{"compound": "WHf₂Si₂C₅", "space_group": "R3m", "method": "PBEsol", "formation enthalpy [eV per atom]": 0.1}
{"compound": "MgHg₄S₄Se", "space_group": "Imm2", "method": "PBEsol", "formation enthalpy [eV per atom]": -0.4}